| formula | symmetry | theory | result |
|---|---|---|---|
| MgGeTe2 | R-3m | AM05 | formation enthalpy -0.43 eV atom⁻¹ |
| titanium ditelluride | P6_3mc | r2SCAN+rVV10 | average DOS within approximately ±0.2 eV of the Fermi level 0.436 states/eV per atom |